Computed values

formula, space group, system, theory, remark, G_ball/W (ΔEF = -0.2 eV) [G₀/nm], G_ball/W (ΔEF = -0.1 eV) [G₀/nm], G_ball/W (ΔEF = +0.1 eV) [G₀/nm], G_ball/W (ΔEF = +0.2 eV) [G₀/nm]
AlPt, "P213, cubic", "freestanding 1.22-nm-thick (100)-oriented thin film, ordered adsorption of 4.2 N atoms per nm² on the upper surface of a film 10 atomic layers thick, both surfaces ending in Al/Pt and cut 0.92 Å above the next Al/Pt layer, current flow at 300 K along the in-plane <100> direction that conducts less", PBEsol on rescaled r²SCAN geometries, not checked against measurements, 3.51, 3.28, 3.32, 4.02
purple gold, "Fm-3m, cubic", "freestanding 3.12-nm-thick (111)-oriented thin film, 27-atomic-layer slab, both surfaces Al-terminated, unrelaxed spacing of 0.87 Å to the subsurface Au layer, T = 300 K, transport along [1-21]", PBEsol + non-self-consistent spin-orbit coupling on rescaled r²SCAN geometries, not checked against measurements, 22.2, 21.1, 22.0, 19.4